Calculated properties

According to r²SCAN, a film with its surfaces parallel to the (101) planes of CaY4Pt5 (about 10 Å thick ({510} on the underlying cubic axes), with Pd for the outermost Pt) has a work function of 3.60 eV.
At the HSE level, FeNi2W in #123 shows a density of states within about 0.4 eV of the Fermi level of 0.491 states/eV per atom.